[r2SCAN] amorphous indium gallium zinc oxide with an atomic ratio of In:Ga:Zn = 2:1:1, Zn atom (bonded to 3 O; to 4 O without the defect; 1.85 Å from the defect) at an O vacancy (charge 0; the missing O was bonded to 2 In and 2 Zn; nearest metals Zn at 1.6 Å, Zn at 1.9 Å, In at 2.1 Å, In at 2.5 Å and Ga at 3.4 Å) (remark: such values missed their lab check; a learned potential made the glass): electric quadrupole interaction constant C_Q(⁶⁷Zn) = 10.5 MHz, electric-field-gradient (EFG) asymmetry η = 0.68
[PBEsol] polar orthorhombic (Pca21) ZrO2 with Sc on 12.5% of the cation sites and compensating vacancies on 3.12% of the O sites, stress-free, one quasi-random Zr28Sc4O62 cell, single domain, axis 1 the long one and 3 along the polarization as counted from fluorite (remark: not checked against measurements): piezoelectric charge constant d31 = 10.9 pm/V, piezoelectric charge constant d32 = -7.7 pm/V, piezoelectric charge constant d15 = 2.0 pm/V, piezoelectric charge constant d24 = 18.4 pm/V
[PBE0-D3(BJ)//ωB97X-D3(BJ)] gas-phase dissociative electron attachment e⁻ + InMe(NMe2) → InMe + NMe2⁻ (remark: not checked against measurements): thermodynamic energy threshold E_thr at 0 K = 0.62 eV
[rev-vdW-DF2//r2SCAN+rVV10] initially unpassivated aluminum (111) surface with fluorine adsorbed to an areal density of 1.2 atoms/nm², reaction HF(g) → F(surface) + 1/2 H2(g), 0.83 nm² cell (remark: r2SCAN+rVV10 missed its lab check): average ΔE of reaction over the coverage range from zero to the present coverage = -1.37 eV
[transition-state theory on r2SCAN+rVV10] bare Ru(0001), bis(cyclopentadienyl)dimethylhafnium adsorbed on a full inhibitor layer of pyridine (bound by pyridine → pyridine*; 2.5 per nm²), 1.57 nm² cell, gas at 10 Pa (remark: not checked against measurements; with estimated vibrations): log10 θeq of the intact molecule at 250 °C, neglecting reactions = -6.9
[r2SCAN on rescaled PBEsol geometries] cubic CoAl [Pm-3m], unsupported (110) film with a thickness of 1.2 nm, made, 6 atomic layers, with 8.9 N atoms/nm² adsorbed in an ordered layer on the top face, 300 K, current along [1-10] (remark: not checked against measurements): ballistic Landauer conductance per width = 4.23 G₀/nm, Sharvin conductance per unit cross section GSh/A = 0.274 ×10¹⁵ S/m², area-normalized ballistic conductance relative to bulk = 0.722, relative conductivity σ/σ_bulk (constant-τ approximation, same τ for both) = 0.481, ballistic conductance normalised by that of the bare film for the same transport direction = 0.645
[PBEsol] anatase TiO2 with 2 Y for Ti and 1 O vacancy in 12 formula units, lowest arrangement found, stress-free, space group P1, the ideal anatase cell's axes a ≤ b (remark: the same calculation in PBEsol on the r2SCAN+rVV10 structure missed its lab check): optical relative permittivity parallel to a = 5.79, optical dielectric constant along the b axis = 5.24, ε∞ along c = 5.33
[r2SCAN+rVV10] tetragonal (P42/nmc) ZrO2 co-doped with La on 3.12% and Ga on 3.12% of the cation sites, with compensating vacancies on 1.56% of the O sites, stress-free, one quasi-random Zr30LaGaO63 cell (remark: this method missed its lab check): total energy difference with respect to the polar Pca2_1 polymorph = -10.9 meV per formula unit
[r2SCAN] interstitial hydrogen in amorphous indium gallium zinc oxide (In:Ga:Zn = 1:2:1), charge -1, as a hydroxyl whose O is bonded to In at 2.15 Å, In at 2.36 Å, In at 2.47 Å, with the next O 2.21 Å from H (remark: a learned potential made the glass; this method's wavenumbers just missed their lab check): O-H stretching vibration wavenumber without anharmonic correction = 3627 cm-1, R_O-H = 0.972 Å, net atomic charge of H from Bader analysis = 0.60 e
[r2SCAN on HSE06 geometries] monoclinic InGaZnO4 [P2/m], substitutional Si on the Ga site neighboring antisite Zn on the Ga sublattice, Ga and Zn ordered in rows, charge +1, spin 1/2, about C1 symmetry, nucleus: Zn with 4 O at 1.94 to 1.99 Å, 2.5 Å from the atom with the most spin: CQ(⁶⁷Zn) = -7.44 MHz, spin density integrated over the atom's Voronoi cell = 0.028 electrons
[harmonic transition-state theory on r2SCAN+rVV10//rev-vdW-DF2] reaction Ti(CH3CH(CH3)O)4(NH3)* → Ti(CH3CH(CH3)OH)(CH3CH(CH3)O)3(NH2)* on N/Ti-terminated TiN(100) (remark: the same calculation in rev-vdW-DF2 missed its lab check on barriers; only an estimate, as no saddle converged): decadic logarithm of the forward rate coefficient in s⁻¹ at 200 °C = -0.8, decadic logarithm of the forward rate coefficient in s⁻¹ at 300 °C = 1.6, decadic logarithm of the forward rate coefficient in s⁻¹ at 400 °C = 3.4, log10 of the reverse rate constant in s⁻¹ at 300 °C = 7.0
[binary-encounter-Bethe (BEB) theory on Hartree-Fock orbitals with an ωB97M-V threshold] gaseous SiMeF3, name: trifluoro(methyl)silane (remark: not checked against measurements): Maxwellian-averaged ionization rate coefficient at an electron temperature of 2 eV = 2.3e-17 m³/s, Maxwellian-averaged ionization rate coefficient at an electron temperature of 3 eV = 3.5e-16 m³/s, Maxwellian-averaged ionization rate coefficient at an electron temperature of 5 eV = 3.9e-15 m³/s, Maxwellian-averaged ionization rate coefficient at an electron temperature of 10 eV = 3.2e-14 m³/s